Computed values

- RbCr2HfO8 (C2/m): r2SCAN+U mean atomic volume 17.5 Å3/atom